PET-OMat-S (machine-learned potential) predicts that Ga4Al2PSb2As3 (P1) has a volume of 25.2 Å³/atom.

PBEsol gives a (100) surface slab of zirconium tantalum carbide Zr3Ta2C5 (about 14 Å thick ({211} on the underlying cubic axes), with Al for the outermost Ta) a density of states within about 0.2 eV of the Fermi level of 0.368 states/eV per atom.

PBEsol gives Mo-site Y (YMo) in alpha-molybdenum diboride (#191) (1 in 8) a density of states within about 0.4 eV of the Fermi level of 0.432 states/eV per atom.

LDA gives the neutral H interstitial (H_i) in monoclinic zirconium cobalt silicide ZrCo3Si2 (#12) (36-atom cell, from the pure elements) (remark: doubtful: it includes the strain energy of another functional's geometry) a formation energy of -0.55 eV.

HSE06 predicts that the (110) face of tetragonal vanadium(III) nitride (#109) (7.5 Å film) has an ionization energy of 3.46 eV.

r²SCAN predicts that orthorhombic ScHf3Pt2 intermetallic (#26) has a volume of 20.2 Å³/atom.

PBEsol predicts that the (10-10) surface of ErNiAl (P-62m) (6.0 Å film) has a work function of 2.92 eV.

vdW-DF2 gives Cr-site Co (CoCr) (4-fold site) in monoclinic calcium chromium oxide Ca2Cr2O5 (#8) (1 in 8) (remark: not the ground state) a net spin moment of the cell of 22.96 μB and a largest spin moment on one atom of 2.702 μB.

MS-PBEl gives orthorhombic Sr2Au4AgGa3 intermetallic (#21) a density of states within about 0.4 eV of the Fermi level of 0.411 states/eV per atom.

LAK predicts that trigonal CdGeTeO6 (#149) has a computed widest gap near the Fermi level of 3.043 eV and a computed gap between filled and empty levels of 3.043 eV.

PBEsol predicts that monoclinic yttrium ruthenium antimonide Y3Ru4Sb (#12) has a volume of 18.0 Å³/atom.

HSE12s predicts that the (10-10) face of hexagonal Mn3Ga intermetallic (#194) (13.2 Å film) (remark: not the ground state; doubtful: it includes the strain energy of another functional's geometry) has a surface energy of 0.12 J/m2.

r2SCAN+D3(BJ) predicts that a sheet of Zr2TiSnTe8 (P2/m) (2 layers) has a mean distance to the nearest neighbour of 2.829 Å, a height between the outermost atoms of 10.37 Å and a mean spacing of the layers of 6.746 Å.

HSE06 gives the (010) face of orthorhombic beryllium zinc sulfide BeZn2S3 (#44) (5.5 Å film) an ionization energy of 6.44 eV.

r2SCAN+D3(BJ) predicts that a sheet of GaSF (Pnnm) (3 layers) has a cleavage energy of 0.42 J/m2.

r²SCAN gives the (010) face of monoclinic NiCu2Sn4 intermetallic (#12) (6.2 Å film) a mean distance to the nearest neighbour of 2.555 Å, a distance between the film's outermost nuclei of 4.319 Å and a shortest distance between two atoms of 2.506 Å.

HISS+SOC gives the (100) surface of BaMgAgGe2 (I-4m2) (6.8 Å film) (remark: doubtful: it includes the strain energy of another functional's geometry) a surface energy of 0.95 J/m2.

HSE06 predicts that RbAg3Se2 (C2/m) has a formation energy of -0.52 eV/atom.

optB88-vdW predicts that the (110) face of cubic cesium hexachloroselenate(IV) (#225) (7.3 Å film) has a computed smallest direct gap of 3.052 eV.

r²SCAN gives Au substituting for Pd in LaRhPdGa2 (I-4m2) (1 in 5) a density of states within about 0.4 eV of the Fermi level of 0.611 states/eV per atom.

MS0 gives tetragonal Ba4Li3AgCu4As8 (#121) (remark: doubtful: it includes the strain energy of another functional's geometry) a formation energy of -0.72 eV/atom.

PBEsol predicts that the (10-10) face of hexagonal HfZr2 intermetallic (#191) (4.3 Å film) has a surface energy of 2.09 J/m2.

r²SCAN predicts that the (11-20) face of rhombohedral francium osmium fluoride FrOsF6 (#148) (8.1 Å film) has an electron affinity of 5.11 eV.

LDA predicts that the (101) face of tetragonal Ni5Cu intermetallic (#123) (9.6 Å film) has a work function of 5.00 eV.

r²SCAN predicts that a (10-10) film of Ag5Al (about 9 Å thick ({11-20} on the underlying hexagonal axes), with Li for the outermost Ag) has a work function of 2.84 eV.

HSE06 gives the (010) face of monoclinic copper manganese bismuth selenide CuMnBiSe3 (#11) (7.8 Å film) (remark: not the ground state) a computed band gap of 1.63 eV.

r²SCAN gives a neutral vacancy on the Mo sublattice (VMo) (next to 4 Al, 2 Cu and 8 Mo) in tetragonal Mo5CuAl2 intermetallic (#115) (32-atom cell) a density of states within about 0.4 eV of the Fermi level of 0.595 states/eV per atom.

HSE06+D3(BJ) gives a nanosheet of orthorhombic niobium selenide NbSe5 (#63) (2 layers) a computed band gap of 0.00 eV.

PBEsol gives the (001) face of monoclinic potassium hexabromoiridate (#12) (5.9 Å film) a work function of 5.74 eV.

PBEsol predicts that the (010) face of monoclinic CoCu7 intermetallic (#11) (6.2 Å film) has a mean distance to the nearest neighbour of 2.410 Å, a distance between the film's outermost nuclei of 4.864 Å and a shortest distance between two atoms of 2.234 Å.

HSE12 predicts that the (10-10) face of rhombohedral MgAu4CuAl2 intermetallic (#166) (5.1 Å film) (remark: doubtful: it includes the strain energy of another functional's geometry) has a surface energy of 0.86 J/m2.

PBEsol gives Cr-site Sb (SbCr) (site 1 of 2) in orthorhombic trichromium dicarbide (#63) (1 in 18) a substitution energy of 6.28 eV.